Task: estimate the r2SCAN+rVV10 with HSE06 band edges result for P-4m2 AlInAs2(100) [zincblende (110)] on Fm-3m HfO2(110).
Answer: valence band offset ΔEv (positive if lower in HfO2) 3.75 eV and conduction band offset ΔEc (positive if lower in HfO2) -0.289 eV